Calculated properties

Calculations on KErMo2O8 (Pbcn, No. 60) with r2SCAN yield a single-crystal elastic constant C11 of 114 GPa, a single-crystal elastic constant C12 of 22.0 GPa, a single-crystal elastic constant C13 of 28.4 GPa, a single-crystal elastic constant C22 of 35.8 GPa, a single-crystal elastic constant C23 of 25.3 GPa and a single-crystal elastic constant C33 of 73.9 GPa.
With r²SCAN+rVV10, we obtain for C14H20N4S (P21, No. 4) an energy separation ΔE to the next valence band of 0.00 eV.